First-principles data

1. Be replacing Ga at the 180° (21-30) DW in wurtzite-phase GaN, IDB* with kinks 2.5 u.c. apart, migration step = shift of the existing kinks, q = -1, A_wall = 87 Å² per defect: PBEsol on r²SCAN+rVV10 geometries (remark: not checked against measurements; uncorrected for its images' field, which can attract the wall) activation energy for the domain wall to step through the defect (easier direction) 1.057 eV, activation energy for the domain wall to step through the defect (harder direction) 1.058 eV, overall energy barrier for the domain wall to pass the defect, easier direction 1.222 eV, overall migration barrier of the domain wall past the defect in the harder direction 1.222 eV